Simulation summary

When IrGa2O6 (Pnnm) is calculated with MACE-MPA-0 (machine-learned potential) (remark: without LO-TO splitting), the highest phonon wavenumber at q = 0 (without LO–TO splitting) is 684 cm-1.

We ran DFT (PBEsol) on a Br$_{\mathrm{Se}}$ center (site 2 of 2) in ordered CuAlSe$_{1.5}$Te$_{0.5}$ (C2, #5) (1 in every 12 substituted) and found that its substitution energy is 1.6 eV.

When Nb substituting for Ti (site 1 of 3) in Ti5Sn2 (C2/m) (1 in 20) is calculated with DFT (r2SCAN), the near-Fermi-level density of states (DOS, window half-width ≈ 0.4 eV) is 1.035 states/eV per atom.

When a neutral V$_{\mathrm{Zr}}$ center (next to 6 Te) in Zr$_3$Se$_2$Te$_4$ (P$\bar{3}$m1, #164) (supercell of 36 atoms) is calculated with HSE06+D3(BJ), the near-Fermi-level density of states (DOS, window half-width ≈ 0.4 eV) is 0.256 states/eV per atom.

We ran WC on a Ba$_{\mathrm{Sr}}$ center in SrY$_3$Zn$_4$ (P4/mmm, #123) (1 in every 4 substituted) (remark: doubtful: it includes the strain energy of another functional's geometry) and found that its substitution energy is 0.4 eV.

When the Ru$_3$RhAl$_4$(100) surface (I4/mmm, #139) (4.2 Å thin film) is calculated with DFT (r2SCAN), the workfunction is 4.7 eV.

When ZrRuGe (Pnma, #62) is calculated with PET-OMat-S (machine-learned potential), the E$_f$ is -0.7 eV per atom.

When a neutral Li$_{\mathrm{i}}$ center in LaY$_3$O$_6$ (R3, #146) (supercell of 30 atoms) is calculated with DFT (r2SCAN), the net magnetic moment of the simulation cell (spin only) is 1 Bohr magnetons and the largest local magnetic moment (spin contribution) is 0.090 Bohr magnetons.

When a nanosheet of ordered In$_{0.25}$Ga$_{0.75}$Te$_{0.25}$Se$_{0.75}$ (Cm, #8) (1 layer thick) is calculated with r2SCAN+D3(BJ) (remark: doubtful), the IP is 5.5 eV.

We ran DFT (r2SCAN) on a nanosheet of ZrSnS$_4$ and found that its length of lattice vector a is 3.669 Å, its length of lattice vector b is 6.447 Å and its vertical height h between the lowest and highest atoms is 2.904 Å.

We ran DFT (PBEsol) on the NaAgC$_2$(110) surface (P4/mmm, #123) (7.9 Å thin film) and found that its conduction band minimum below the vacuum level is 3.8 eV.

When the MAX-phase V$_2$GaC(11$\bar{2}$0) surface (5.8 Å thin film) is calculated with DFT (r2SCAN), the E$_{surf}$ is 2.7 J/m².

When PbCdSn$_2$S$_4$ (Pm, #6) is calculated with r2SCAN+rVV10 (remark: doubtful: the gap is so narrow that the bands may be inverted), the CBM effective mass is 0.22 m_0.

We ran DFT (r2SCAN) on CaMn4Ge6 (I-42m) (remark: doubtful; without LO-TO splitting) and found that its highest phonon wavenumber at q = 0 (without LO–TO splitting) is 330 cm-1.

When a neutral Te$_{\mathrm{Mo}}$ center (site 2 of 2) in WMo$_2$VTe$_8$ (P1, #1) (pure-element reservoirs, 24-atom supercell) is calculated with DFT (PBEsol) (remark: doubtful: it includes the strain energy of another functional's geometry), the formation energy is 2.6 eV.

We ran r2SCAN+rVV10 on the CaYSeS(11$\bar{2}$0) surface (R3m, #160) (9.9 Å thin film) and found that its E$_{surf}$ is 1.2 J/m².

When Ta$_5$Co (Cmmm, #65) is calculated with PET-OMat-S (machine-learned potential), the modulus of rigidity (Hill average) is 49.62 GPa, the Hill-averaged Young's modulus is 137.0 GPa, the Poisson's ratio (Hill) is 0.381, the polycrystalline P-wave velocity is 4.047 km/s, the shear sound speed (polycrystalline) is 1.777 km/s and the Debye temperature Θ$_D$ from the average sound velocity is 232.4 K.

We ran rev-vdW-DF2 on a neutral V$_{\mathrm{Sb}}$ center (3-fold site) in Sb$_4$Se$_3$ (R$\bar{3}$m, #166) (28-atom host supercell, Sb-rich regime) and found that its formation energy is 1.6 eV.

When a neutral V$_{\mathrm{Se}}$ center in CdZn$_2$SeTe$_2$ (I$\bar{4}$m2, #119) (pure-element reservoirs, 30-atom supercell) is calculated with PET-OMat-S (machine-learned potential), the formation energy is 2.9 eV.

We ran DFT (PBEsol) on Sc$_4$In$_2$Al$_2$ON$_7$ (Cm, #8) (close dopant pair) (remark: doubtful) and found that its pair binding energy (negative = bound) is 0.392 eV.

When the LaPd$_4$In$_2$(101) surface (I4/mmm, #139) (4.4 Å thin film) is calculated with optB88-vdW (remark: doubtful: it includes the strain energy of another functional's geometry), the E$_{surf}$ is 1.1 J/m².

When a neutral Se$_{\mathrm{Pt}}$ center (site 2 of 2) in TiPt$_4$Se$_{10}$ (P$\bar{3}$m1, #164) (supercell of 45 atoms) is calculated with DFT (r2SCAN), the near-Fermi-level density of states (DOS, window half-width ≈ 0.4 eV) is 0.221 states/eV per atom.

When CdPbO$_3$ (R$\bar{3}$, #148) is calculated with LAK (remark: doubtful: it includes the strain energy of another functional's geometry), the E$_f$ is -1.2 eV per atom.

We ran DFT (PBEsol) on the Ge$_2$C(100) surface (I$\bar{4}$m2, #119) (3.5 Å thin film) and found that its E$_{surf}$ is 1.1 J/m².